Computed values

formula & space group & method & ΔEf [eV atom⁻¹] & experiment \\
\hline
GdH2Cl & No. 166 & r2SCAN+rVV10 & -1.41 & - \\
Gd2S3 & P42/nmc & DFT-PBE & -2.06 & - \\
K2HfF6 & Cccm & DFT-r2SCAN & -3.69 & - \\
Na2CsSb & No. 164 & r2SCAN+rVV10 & -0.56 & - \\
trirutile MoCr2O6 & - & r2SCAN+U+rVV10 & -2.17 & - \\
CoGe(BO3)2 & R-3 & r2SCAN+U & -2.18 & - \\
SrSeO4 & Cmcm & DFT-r2SCAN & -1.84 & SrSeO4 (P21/c): formation enthalpy -1143 kJ/mol (298 K) \\
CrSr2F6 & No. 71 & r2SCAN+U & -3.63 & - \\
Tc2AcKO6 & No. 123 & r2SCAN+rVV10 & -2.39 & - \\
AuIrCa2 & No. 123 & DFT-r2SCAN & -0.53 & - \\
Sc4YN5 & No. 139 & DFT-r2SCAN & -2.08 & - \\
MgCa2Ge2 & No. 127 & DFT-PBE & -0.54 & - \\
GaFe2Si & No. 225 & DFT-r2SCAN & -0.03 & - \\
VBrCl2 & No. 15 & r2SCAN+U & -1.34 & - \\
Sn2MgCa3 & No. 122 & DFT-r2SCAN & -0.62 & - \\
Ni3LiO6 & No. 146 & r2SCAN+U & -0.96 & - \\
Mg2BaN2 & No. 164 & DFT-PBE & -0.56 & - \\
lutetium oxide hydroxide (LuO(OH)) & No. 11 & r2SCANh & -2.86 & - \\
Ag2TlCsSe2 & No. 11 & r2SCAN+rVV10 & -0.56 & - \\
CrVI4 & Imma & r2SCAN+rVV10 & -0.71 & - \\
ZnCu2O4 & No. 74 & DFT-r2SCAN & -0.78 & - \\
RuCoO4 & No. 65 & DFT-r2SCAN & -1.19 & - \\
FeMnBa2O6 & No. 123 & DFT-r2SCAN & -2.33 & - \\
KNaSnTe5 & I4/mcm & DFT-r2SCAN & -0.55 & - \\
LaTeI & No. 14 & r2SCAN+D4 & -1.82 & - \\
cesium strontium trifluoride (CsSrF3) & No. 204 & DFT-r2SCAN & -3.67 & - \\
Mn3Li2B2O7 & No. 9 & DFT-r2SCAN & -2.24 & - \\
monoclinic double perovskite strontium yttrium niobate & - & DFT-HSE06 & -3.21 & - \\
NiGd2 & No. 62 & DFT-PBE & -0.27 & - \\
Ag2Gd & No. 74 & r2SCAN+rVV10 & -0.24 & - \\
TlMn2SbTe & No. 63 & DFT-r2SCAN & -0.34 & - \\
Ge2Te & No. 164 & r2SCAN+D4 & 0.05 & - \\